DFT results

According to r2SCAN meta-GGA, Zn at the Σ7 [0001] symmetric tilt grain boundary with (21-30) boundary plane in hcp Ru (occupying Ru lattice sites, 1.64 solutes per nm²) has a d_min(Zn-Ru) of 2.68 angstrom, a Bader charge of the Zn solute of 0.39 e and an additional expansion perpendicular to the boundary plane vs. the clean boundary of 0.03 angstrom.